Computed values

formula; space group; theory; result; lab value
orthorhombic CoBi3O6; Cmc2_1; r2SCAN+U; "Néel temperature T_N 26 K; mean-field transition temperature T_MF 37 K; Θ_CW -9.2 K; energy span of the magnon dispersion 5.6 meV; maximum spin-wave velocity 2.2 km s⁻¹; min. magnon speed 1.3 km s⁻¹"; -
tetragonal Ni2TlS2; I4/mmm; r2SCAN; "Néel temperature T_N 379 K; mean-field transition temperature T_MF 1010 K; Θ_CW 977 K; energy span of the magnon dispersion 894 meV"; -
trirutile WV2O6; -; r2SCAN+U; "Néel temperature T_N 143 K; mean-field transition temperature T_MF 233 K; Θ_CW 46 K; energy span of the magnon dispersion 87 meV; maximum spin-wave velocity 13 km s⁻¹; min. magnon speed 9.8 km s⁻¹"; Néel temperature = 117 K (trirutile)
orthorhombic AlScNiO4; Imma; r2SCAN+U; "Néel temperature T_N 16 K; mean-field transition temperature T_MF 29 K; Θ_CW -8.5 K"; -